Calculated properties

r2SCAN + Landauer transport gives an F guest atom in an interstitial hole of the asymmetric 70° (10 -6 -4 1)/(8 -6 -2 -9) grain boundary of A3 (hcp) Ru (rank 3 among 79 sites, lowest MLIP energy first, solute density 0.99 nm⁻²) (remark: this method missed its lab check on pure metals' clean boundaries) a specific resistance added to the clean boundary's of 0.019 fΩ m², a specific resistance of 0.779 fΩ m², a mean electron reflection probability (incident from the (10 -6 -4 1) grain) of 52.3 %, a mean electron reflection probability (incident from the (8 -6 -2 -9) grain) of 58.0 % and a Landauer conductance per area of 0.7079 ×10¹⁵ S/m².

r2SCAN+rVV10 predicts that a free-standing Hf0.5Zr0.5O2 slab (parent phase: antipolar orthorhombic Pbca, orientation: (001), cation layers: 6) ((hkl) in the 10.0 × 5.2 × 5.1 Å cell setting, Hf/Zr ordered in alternate planes, in-plane εxx = εyy = -3%, no adsorbates) (remark: not checked against measurements) has an effective coordination number in cation layer 1 (counted from the surface, mean of both faces) of 5.1, an effective coordination number in cation layer 2 (counted from the surface, mean of both faces) of 6.7 and an effective coordination number in cation layer 3 (counted from the surface, mean of both faces) of 6.8.

transition-state theory on HSE06-D3(BJ)//r2SCAN+rVV10 predicts that the reaction O-H* + TiCl4 → O-TiCl3* + HCl at a full inhibitor layer of bis(dimethylamino)dimethylsilane (bound by SiMe2(NMe2)2 + H* → SiC4H12N* + C2H7N; 2.1 per nm²), less one molecule per cell, on amorphous SiO2 surface bearing 4.1 OH groups per nm² (at a gas pressure of 10 Pa, in a 1.45 nm² simulation cell) (remark: not checked against measurements; a higher saddle may lie on the way; an unconfirmed saddle; one patch of a glass that a learned potential made; the reference layer relaxed to a lower form; the slab has a lower form; with estimated vibrations) has a Arrhenius activation energy of the reaction from the adsorbed state (250 °C) of 0.56 eV, a log10 of the rate constant of the reaction from the adsorbed state in s⁻¹ (250 °C) of 7.6, a log10 of the reverse rate constant in s⁻¹ (250 °C) of 11.2 and a log10 of the reaction probability per collision (250 °C) of -3.6.

RPBE at r2SCAN's lattice predicts that the vacancy–hydrogen complex (V_O–H_i) in monoclinic ZrO2 (charge 0, at a 3-fold site of O, C1 symmetry, local vibrational mode: the highest of 2) (remark: the H fills the vacancy) has a harmonic wavenumber of 1386 cm-1.

RPBE gives V_Al on Al-terminated P6/mmm Zr4Al3(0001) (ideal surface with the energetically preferred termination) (remark: not checked against measurements) an effective formation energy (against the bulk, stoichiometric crystal at 300 °C) of 1.12 eV.

DFT (PBEsol) predicts that a (111) SrTiO3/BaTiO3 perovskite SL (period of 1 + 1 cation planes, relaxed to zero stress, R3m, pseudocubic frame with a ≤ b ≤ c, mechanically clamped single-domain response at 0 K) (remark: the same calculation in r2SCAN+rVV10 missed its lab check; functionals disagree over twofold along one direction; the cell is polar, so this may be a frozen ferroelectric's response; omits the quantum motion that keeps real SrTiO3 non-polar) has a mean static permittivity of 112, a static permittivity normal to the layers of 63.3, a static permittivity along a of 112, a static permittivity along b of 112 and a static permittivity along c of 112.

r2SCAN meta-GGA gives the midpoint of the slip by 1/6[11-2] on (111) in a random fcc Cu0.917In0.083 alloy (without segregation) (remark: rough) an expansion normal to the fault of 0.05 Å.

r2SCAN-D4//PBE0-D3(BJ) gives the gas-phase reaction As(OtBu)3 → As(OH)(OtBu)2 + Me2C=CH2 (remark: not checked against measurements) an activation enthalpy at 298 K (one step) of 192.9 kJ/mol.

RPBE//r2SCAN+rVV10 predicts that the reaction O-H* + HfCl4 → O-HfCl3* + HCl (first ligand exchange) on hydroxylated α-Al2O3(0001), with 5.1 terminal OH and 5.1 bridging OH per nm² (cell area 1.37 nm²) (remark: r2SCAN+rVV10 missed its lab check on barriers; a higher saddle may lie on the way) has a transition-state energy (relative to the separated reactants) of 2.09 eV and a reverse barrier (from the adsorbed products) of 0.08 eV.

rev-vdW-DF2 predicts that Ti(NH2)(HI)I3 on the mixed nitrogen/titanium-terminated TiN (100) surface (remark: a pose with a barely broken bond is lower; some starts fell apart, so it may be short-lived) has a shortest bond from adsorbate Ti to surface N of 2.12 Å, a shortest bond from adsorbate Ti to surface Ti of 3.00 Å, a shortest bond from adsorbate I to surface Ti of 2.83 Å, a shortest bond from adsorbate N to surface Ti of 2.12 Å, a longest Ti-I bond length within the adsorbate of 3.03 Å and a I-H bond length within the adsorbate of 1.66 Å.

HSE06 hybrid DFT predicts that a silicon monovacancy (V_Si) in zinc blende SiC (3C polytype, charge -1, spin 3/2, about Td symmetry, nucleus: Si with 4 C at 1.88 to 1.89 Å, 4.65 Å from the atom with the most spin, mean of 12 alike) (remark: the isotropic part lacks core polarization) has a principal ²⁹Si hyperfine value (smallest in size) of -0.82 MHz, a principal ²⁹Si hyperfine value (middle in size) of -0.86 MHz and a principal ²⁹Si hyperfine value (largest in size) of -1.74 MHz.

r2SCAN + Boltzmann transport with a constant mean free path predicts that C15 LaOs2 (Fd-3m) (at the r2SCAN equilibrium geometry) (remark: this method missed its lab check) has an ordinary weak-field Hall coefficient at 295 K (negative if electron-like) of 2.46 ×10⁻¹⁰ m³/C.

DFT (PBEsol) gives perovskite SrTiO3 ((001) film clamped to the lattice of BaSnO3, space group Ima2, pseudocubic axes a ≤ b, single domain at 0 K and fixed strain) (remark: the same calculation in r2SCAN+rVV10 missed its lab check; the cell is polar, so this may be a frozen ferroelectric's response; omits the quantum motion that keeps real SrTiO3 non-polar) a mean static permittivity of 32.6, a static permittivity normal to the film of 38.8, a static permittivity along a of 29.5, a static permittivity along b of 29.6 and a static permittivity along c of 38.8.

scalar-relativistic Hartree-Fock predicts that an isolated Se⁰–Nb⁰ atom pair (spin treatment: unrestricted, state: lowest found) (remark: unlike r2SCAN's) has a net number of unpaired spins (1.2 Å apart) of 5 and a net number of unpaired spins (1.3 Å apart) of 5.

r2SCAN+rVV10//rev-vdW-DF2 predicts that SiCl2OH adsorbed on the Si-terminated Mo3Si(110) surface (remark: the same calculation in rev-vdW-DF2 missed its lab check) has a formation energy (against H2O(g), SiH4(g), HCl(g) and H2(g)) of -3.79 eV.

r2SCAN meta-GGA predicts that an In atom (bonded to 4 O; 3.32 Å from the defect) at an O vacancy (charge 0; the missing O was bonded to 2 Ga and 1 Zn; nearest metals Ga at 1.6 Å, Zn at 1.6 Å, Ga at 1.7 Å, Zn at 3.1 Å and In at 3.3 Å) in am-InGaZnO4 (remark: not checked against measurements; a learned potential made the glass; with the core hole its sign may differ) has an initial-state In 1s binding-energy shift (relative to its element's mean in the defect-free film) of 0.15 eV and an initial-state In 1s binding-energy shift (relative to the same atom without the defect) of 0.06 eV.

a mean-field microkinetic model on r2SCAN+rVV10//rev-vdW-DF2 (worse than guessing on published processes) gives thermal ALD of Ni2Si on Ni-terminated δ-Ni2Si(100) (axes b < a < c) from Ni(iPr-amd)2, then SiH4 (doses: 10 Pa for 2 s then 100 Pa for 10 s, with 5 s purges, iPr-amd: N,N'-diisopropylacetamidinate) (remark: this model missed its lab check; growth from the precursor alone may be false; the model has no sink for the precursor's carbon, so any that stays limits growth; saturation is unsure, as dense layers rebuild the surface; no growth of Ni2Si, with solid C favoured; that may be false, as this functional puts deposition too far uphill) a net Ni growth per cycle (100 °C) of 0.00 atoms/nm², a net Si growth per cycle (100 °C) of 0.00 atoms/nm², a net Ni growth per cycle (200 °C) of 0.00 atoms/nm² and a net Si growth per cycle (200 °C) of 0.0095 atoms/nm².

r2SCAN+rVV10//rev-vdW-DF2 predicts that the reaction Ru(C6H6)(chd)* → Ru(cyclo[CCHCHCHCHCH])(chd)* + H* on Al-terminated RuAl(100) (chd: 1,3-cyclohexadiene) (remark: this method puts whole depositions too far uphill) has a reaction energy (each species adsorbed separately) of -1.82 eV.

rev-vdW-DF2 predicts that a 6-atom Mn cluster on the bare GaN(10-10) surface (most stable structure located, not reacted with the substrate) (remark: the same calculation in r2SCAN+rVV10 missed its lab check; a larger cell may hold a lower, longer shape; the flat form isn't level) has a binding energy per atom against isolated adatoms (positive if bound) of 0.46 eV, an energy to detach one atom as an isolated adatom of 0.30 eV, a binding energy per atom against free atoms (positive if bound) of 2.79 eV, an energy to split into adsorbed clusters of 4 and 2 atoms of 0.86 eV and an energy to split into adsorbed clusters of 3 and 3 atoms of 1.69 eV.

RPBE on rescaled r2SCAN geometries gives a freestanding 3.09 nm (10-10) film of hexagonal Os (P6_3/mmc) (26 atomic layers thick, outermost Os layer on each side 0.79 Å from the subsurface layer before relaxation) (remark: this method missed its lab check on elements' work functions) a work function of 4.93 eV.

DFT (PBEsol) predicts that the band of the Ge-B stretch of BH2 bonded to Ge and Si (mixed with the bend of SiH bonded to B and two Si; one mode per cell) at the reacting site after the step BH3(g) → BH2* + H* (at the two atoms of one dimer (bare Si and bare Ge)) on otherwise H-passivated Si(001)-(2×1) surface (2.4 nm² surface cell) (remark: the product may have lower forms) has a harmonic wavenumber of 518 cm-1.

rev-vdW-DF2//r2SCAN+rVV10 gives the reaction O-H* + Hf(NEtMe)4 → O-Hf(NEtMe)3* + HNEtMe (first ligand exchange) on hydroxylated bixbyite In2O3(111) surface with a bridging OH density of 3.4 nm⁻² (1.78 nm² supercell) (remark: not checked against measurements) an adsorption energy before reaction (negative if bound) of -1.52 eV, a reaction energy (from the separated reactants to the separated products) of -0.68 eV, a reaction energy (from the separated reactants to the separated products, at the best site found) of -1.93 eV, a reaction energy (from the separated reactants to the adsorbed products, before desorption) of -1.71 eV and a desorption energy of the gaseous product of 1.03 eV.

DD-r2SCAN gives the carbon–hydrogen complex (C_Ge–H_i) in Ge-I (ground-state configuration in each charge state) a relaxation volume (charge -1, Fermi level at the valence band top) of -14.7 Å³, a relaxation volume (charge -1, Fermi level at the conduction band bottom) of -22.5 Å³, a slope of the formation energy with tensile biaxial strain in the (001) plane (charge -1, Fermi level at the valence band top) of 88 meV/%, a slope of the formation energy with tensile strain under uniaxial stress along [110] (charge -1, Fermi level at the valence band top, minimum over orientations) of -9 meV/% and a slope of the formation energy with tensile strain under uniaxial stress along [110] (charge -1, Fermi level at the valence band top, maximum over orientations) of 96 meV/%.

one-shot HSE06 on r2SCAN+rVV10 orbitals and geometries gives a freestanding (10-10)-oriented film of wurtzite ZnO (P63mc, 6 cation layers thick) ((2×1) surface cell of 34 Å², 3 H2O adsorbed per side) (remark: this method missed its lab check; some molecules are loosely bound and turn easily; sensitive to the arrangement of H; the k-mesh can miss a band edge) an ionisation energy (from the bulk band edge, mean of both faces) of 7.20 eV.